First-principles data

When a (100)-oriented surface of BiVO4 [C2, no. 5] (9.5 Å thin film) is calculated with DFT-PBEsol, the electron affinity (EA) is 4.9 eV.
When Ag3Cu4 [R-3m] is calculated with EAM (force field), the compression modulus is 140 GPa.
When Ga5SnP2As2Sb2 [P1, no. 1] (close dopant pair) is calculated with OFR2 (remark: doubtful: it includes the strain energy of another functional's geometry), the defect–defect interaction energy (negative if attractive) is -0.284 eV.
When the (100) surface of SrAgTeF [P4/nmm] (10.7 Å film) is calculated with DFT-PBEsol, the E_surf is 0.6 J/m^2.
We ran rev-vdW-DF2 on Ti substituting for Nb (next to 3 S and 3 Se) in Li2Nb2Se3S [P3m1] (1 in 8) (remark: doubtful: it includes the strain energy of another functional's geometry) and found that its ΔE_sub is -0.4 eV.
We ran r2SCAN+rVV10 on a neutral Se vacancy (site 2 of 4) in HfZr2TaSe8 [P2/m] (24-atom cell) and found that its near-Fermi-level density of states (DOS, window half-width ≈ 0.4 eV) is 0.337 states/eV per atom.
We ran r2SCAN-L on half-Heusler ZrNiGe [F-43m] and found that its CBM effective mass is 0.72 m_e.
We ran B1WC on ScGaAl4N6 [P3m1] and found that its computed largest gap near EF is 3.935 eV and its computed E_LUMO − E_HOMO is 3.935 eV.
When V6Cr5Al [Immm, no. 71] is calculated with DFT-r2SCAN, the E_f is 0.0 eV atom⁻¹.
When a neutral interstitial xenon atom (Xe_i) in LiZnCl3 [C2/m, no. 12] (supercell of 30 atoms) is calculated with HSEsol, the computed largest gap near EF is 5.164 eV and the computed E_LUMO − E_HOMO is 5.164 eV.
When Ag2ZnSnS4 [I-42m] is calculated with DFT-HSE06, the cell length a is 5.516 Å and the c-axis lattice parameter is 12.22 Å. Measurements on Ag2ZnSnS4 (I-42m) find a = 5.786, c = 10.829 Å (pirquitasite, stannite type).
We ran rSCAN on a lead substitutional (Pb_Bi) in rhombohedral Bi (1 in every 32 substituted) (remark: doubtful) and found that its near-Fermi-level density of states (DOS, window half-width ≈ 0.4 eV) is 0.238 states/eV per atom.
When HgZn2SSe2 [P1, no. 1] is calculated with DFT-r2SCAN, the GH is 24.69 GPa, the VRH-averaged elastic modulus E is 65.52 GPa, the Voigt-Reuss-Hill Poisson ratio ν_VRH is 0.327, the speed of sound (longitudinal, polycrystalline) is 3.961 km/s, the transverse sound velocity vt of the polycrystalline aggregate is 2.009 km/s and the Debye temperature (elastic) is 233.8 K.
When a (101)-oriented surface of ScTi2Ga4 [I4/mmm, no. 139] (12.5 Å thin film) is calculated with DFT-HSE06 (remark: doubtful: it includes the strain energy of another functional's geometry), the E_surf is 1.6 J/m^2.
When a bismuth substitutional on germanium (Bi_Ge) (4-fold site) in Sn2Ge3SiN8 [Imm2, no. 44] (1 in every 6 substituted) is calculated with HSE12s, the computed largest gap near EF is 0.462 eV and the computed E_LUMO − E_HOMO is 0.000 eV.
We ran SG4 on an antimony substitutional on sulfur (Sb_S) (site 3 of 3) in TiPtS3Se [P3m1, no. 156] (1 in every 12 substituted) and found that its computed E_LUMO − E_HOMO is 0.000 eV.